Calculated properties

When the initial uptake of bis(ethylcyclopentadienyl)ruthenium after the inhibitor (dimethylamino)trimethylsilane (100 Pa; a full layer wherever it stays) on Ru(0001), with a full layer of H in fcc hollows versus methylated amorphous SiO2 (a model of SiOCH), with 2.8 Si-CH3 and 1.4 OH per nm² (precursor at 10 Pa) is calculated with transition-state theory on rev-vdW-DF2//r2SCAN+rVV10 (no better than guessing on published processes) (remark: this method missed its lab check on sticking probabilities; first steps on ideal surfaces, not a film's selectivity; one patch of a glass that a learned potential made; the slab may have a lower form; this approach missed its lab check on selectivity; uptake on H-covered Ru may be too high), the log10 of the uptake rate on H-covered Ru over that on SiOCH (150 °C) is 13.9, the log10 of the uptake rate on H-covered Ru over that on SiOCH (250 °C) is 10.2 and the log10 of the uptake rate on H-covered Ru over that on SiOCH (350 °C) is 8.0.